| Formula | Theory | Remark | Result |
|---|---|---|---|
| glassy germanium-antimony-selenium-sulfur (37 at.% Ge, 7 at.% Sb, 13 at.% Se and 43 at.% S) | r2SCAN+rVV10 | a learned potential made the glass | mass density ρm 3.798 g/cm3; elastic modulus (E) 23.7 GPa; mean coordination number (MCN) 2.80; avg. bond length 2.372 Å; formation energy E_f -0.198 eV per atom |
| glassy antimony-tellurium (57 at.% Sb and 43 at.% Te) | r2SCAN+rVV10 | a learned potential made the glass | mass density ρm 5.996 g/cm3; elastic modulus (E) 24.1 GPa; mean coordination number (MCN) 2.81; avg. bond length 2.907 Å; formation energy E_f 0.0440 eV per atom |
| glassy germanium-tellurium-sulfur (29 at.% Ge, 47 at.% Te and 24 at.% S) | r2SCAN with HSE06's shift | a learned potential made the glass | n at 1550 nm 3.429 |
| glassy arsenic-antimony-tellurium-selenium (39 at.% As, 20 at.% Sb, 16.4 at.% Te and 24.6 at.% Se) | r2SCAN+D3 | a learned potential made the glass | energy of formation 0.00903 eV per atom |
| glassy Hf19.5La5.9Si5.9Y3.5O65.1 | r²SCAN | a learned potential made the glass | static relative permittivity 16.6 |
| glassy germanium-selenium-sulfur (5 at.% Ge, 35 at.% Se and 60 at.% S) | r2SCAN with HSE06's shift | a learned potential made the glass | n at 1550 nm 2.228 |
| glassy germanium-arsenic-selenium-sulfur (37 at.% Ge, 20 at.% As, 19 at.% Se and 24 at.% S) | r2SCAN with HSE06's shift | a learned potential made the glass; this method failed a lab check: Tauc gap, between like materials | computed band gap energy by the Tauc method 1.20 eV |
| glassy Al33.6Y6.4O60 | r2SCAN+rVV10 | a learned potential made the glass | mass density ρm 3.599 g/cm3; elastic modulus (E) 148 GPa; avg. CN of cations 4.84; avg. bond length 1.919 Å; formation energy E_f -3.34 eV per atom |
| glassy germanium-antimony-tellurium-selenium (34 at.% Ge, 13 at.% Sb, 23 at.% Te and 30 at.% Se) | r2SCAN with HSE06's shift | a learned potential made the glass; this method failed a lab check: Tauc gap, between like materials | computed band gap energy by the Tauc method 0.868 eV |
| glassy Ta11.6Hf9.9Bi9.6Zr2O67 | r2SCAN+rVV10 | a learned potential made the glass | mass density ρm 8.573 g/cm3; elastic modulus (E) 97.3 GPa; avg. CN of cations 6.07; avg. bond length 2.137 Å; formation energy E_f -2.88 eV per atom |
| glassy Al19.8Zr16.8O63.4 | r2SCAN+rVV10 | a learned potential made the glass | mass density ρm 4.495 g/cm3; elastic modulus (E) 154 GPa; avg. CN of cations 5.59; avg. bond length 1.993 Å; formation energy E_f -3.44 eV per atom |
| glassy Si25.2Al14.8O34.8N25.2 | r2SCAN+rVV10 | a learned potential made the glass | mass density ρm 2.912 g/cm3; elastic modulus (E) 161 GPa; avg. CN of cations 4.10; avg. bond length 1.748 Å; formation energy E_f -2.16 eV per atom |
| glassy Al26.5La10.2Sr4.1O59.2 | r2SCAN+rVV10 | a learned potential made the glass | mass density ρm 4.193 g/cm3; elastic modulus (E) 94.7 GPa; avg. CN of cations 5.11; avg. bond length 2.121 Å; formation energy E_f -3.38 eV per atom |
| glassy Si24.3B8.3Ti2.1O65.3 | r2SCAN+rVV10 | a learned potential made the glass | mass density ρm 2.178 g/cm3; elastic modulus (E) 51.7 GPa; avg. CN of cations 3.80; avg. bond length 1.587 Å; formation energy E_f -2.87 eV per atom |
| glassy Sn20.5In15.4O64.1 | r2SCAN+rVV10 | a learned potential made the glass | mass density ρm 6.646 g/cm3; elastic modulus (E) 120 GPa; avg. CN of cations 5.73; avg. bond length 2.101 Å; formation energy E_f -1.76 eV per atom |
| amorphous Al61Hf33Ti6 oxide | r2SCAN with HSE06's shift | a learned potential made the glass | computed band gap energy by the Tauc method 4.23 eV; n at 633 nm 1.883 |
| amorphous Y31Si24Zr24Hf21 oxynitride with 16% N | r²SCAN | a learned potential made the glass | static relative permittivity 18.1 |
| amorphous iron-tungsten-boron (79 at.% Fe, 7 at.% W and 14 at.% B) | r²SCAN | a learned potential made the glass | mass density ρm 8.613 g/cm3; mean coordination number (MCN) 12.3; avg. bond length 2.528 Å; formation energy E_f 0.104 eV per atom |
| glassy indium-germanium-selenium (5 at.% In, 38 at.% Ge and 57 at.% Se) | r2SCAN with HSE06's shift | a learned potential made the glass | n at 1550 nm 3.035 |
| amorphous Al37Hf26Zr21Si16 oxide | r2SCAN+rVV10 | a learned potential made the glass | mass density ρm 5.416 g/cm3; elastic modulus (E) 136 GPa; avg. CN of cations 5.33; avg. bond length 1.960 Å; formation energy E_f -3.39 eV per atom |
| glassy Sn15.9Zn13.8Ga5.7Mg5.3O59.3 | r2SCAN with HSE06's shift | a learned potential made the glass | n at 633 nm 2.002 |
| glassy germanium-arsenic-tellurium-selenium (25 at.% Ge, 14 at.% As, 33 at.% Te and 28 at.% Se) | r²SCAN | a learned potential made the glass | static relative permittivity 15.8 |
| glassy La34.8Al5.2O60 | r2SCAN with HSE06's shift | a learned potential made the glass | computed band gap energy by the Tauc method 5.11 eV; n at 633 nm 2.044 |
| amorphous Sn54Hf26Si12W8 oxide | r²SCAN | a learned potential made the glass | static relative permittivity 13.2 |
| non-crystalline Si-Zr-O-N (cation ratio Si:Zr = 92:8, N/(N+O) = 0.17) | r2SCAN+rVV10 | a learned potential made the glass | mass density ρm 2.740 g/cm3; elastic modulus (E) 102 GPa; avg. CN of cations 4.10; avg. bond length 1.687 Å; formation energy E_f -2.63 eV per atom |
| glassy germanium-antimony-tellurium (30 at.% Ge, 25 at.% Sb and 45 at.% Te) | r2SCAN with HSE06's shift | a learned potential made the glass | n at 1550 nm 5.096 |
| glassy germanium-arsenic-tellurium-selenium (22 at.% Ge, 43 at.% As, 9 at.% Te and 26 at.% Se) | r2SCAN with HSE06's shift | a learned potential made the glass | n at 1550 nm 3.600 |
| glassy Al21.9Mg9.7Si6.9B2O59.4 | r2SCAN with HSE06's shift | a learned potential made the glass | computed band gap energy by the Tauc method 5.68 eV; n at 633 nm 1.632 |
| glassy Zr29.5Ta3.3O67.2 | r2SCAN with HSE06's shift | a learned potential made the glass | computed band gap energy by the Tauc method 5.04 eV; n at 633 nm 2.186 |
| glassy arsenic-selenium (32 at.% As and 68 at.% Se) | r2SCAN with HSE06's shift | a learned potential made the glass | n at 1550 nm 2.792 |
| glassy Ti15.5Ta7.3Ge6.3Nb2.5O68.3 | r²SCAN | a learned potential made the glass | static relative permittivity 17.1 |
| amorphous cobalt-boron-phosphorus (62 at.% Co, 13 at.% B and 25 at.% P) | r²SCAN | a learned potential made the glass | mass density ρm 7.317 g/cm3; mean coordination number (MCN) 10.7; avg. bond length 2.380 Å; formation energy E_f -0.177 eV per atom |